First-principles data

We ran EAM (force field) on the Co5Pt6Ni (001) surface [Immm] (16.9 Å thick film) and found that its γ_surf is 2.5 J m⁻². When the LaPt2Ge (100) surface [Cmcm] (10.2 Å thick film) is calculated with r2SCAN+rVV10 (remark: doubtful: it includes the strain energy of another functional's geometry), the γ_surf is 1.4 J m⁻². When the CaLa5 (110) surface [P4/mmm] (5.1 Å thick film) is calculated with DFT-r2SCAN, the γ_surf is 0.7 J m⁻². We ran SOGGA on the NiPS (010) surface [P2_1/c] (8.2 Å thick film) (remark: doubtful: it includes the strain energy of another functional's geometry) and found that its γ_surf is 0.8 J m⁻². When the Mn5FeCo4 (110) surface [P4/mmm] (7.9 Å thick film) is calculated with PET-OMat-S (machine-learned potential), the γ_surf is 2.4 J m⁻². We ran SCAN+rVV10 on the MgCu2SiSSe3 (010) surface [Cm] (7.9 Å thick film) (remark: doubtful: it includes the strain energy of another functional's geometry) and found that its γ_surf is 0.7 J m⁻². We ran DFT-r2SCAN on the (001) surface of HfNb2Sb [Cmcm] (5.3 Å film) and found that its γ_surf is 1.9 J m⁻². When the Ag8Ge (100) surface [I4/mmm] (4.3 Å thick film) is calculated with DFT-PBEsol, the γ_surf is 1.2 J m⁻².